Calculated properties

| Crystal | System | Method | Remark | Result |
|---|---|---|---|---|
| amorphous In-Ga-Zn-O (In:Ga:Zn = 3:2:1) | O atom (neighbours Ga at 1.81 Å (which has 4 O), In at 2.07 Å (5 O), In at 2.13 Å (6 O); 3.73 Å from the defect) at an O vacancy (charge 0; the missing O was bonded to 2 In, 1 Ga and 1 Zn; nearest metals Ga at 1.5 Å, In at 2.1 Å, In at 2.6 Å, Zn at 2.9 Å and Zn at 3.0 Å) | LAK ΔSCF on r2SCAN geometries | not checked against measurements; a learned potential made the glass | ΔEB(O 1s) with respect to the pristine-film O average -0.19 eV |
| interstitial hydrogen in amorphous indium magnesium oxide (In:Mg = 5:1) | mean over samples, EF = E_CBM, vs. ½H2 | r2SCAN | a learned potential made the glass; the activation energy is too high, to judge by measurements on In-Ga-Zn oxides | E_f + Em (lowest formation energy, long-range migration barrier), q = +1 -0.22 eV |